[r2SCAN+rVV10] orthorhombic aluminum selenide (Al₂Se₃) (Imm2) (remark: without LO-TO splitting): ω_max(Γ) = 420 cm^-1
[r2SCAN+rVV10] monoclinic Cr1 P1 Se4 (C2/m) (remark: without LO-TO splitting): ω_max(Γ) = 456 cm^-1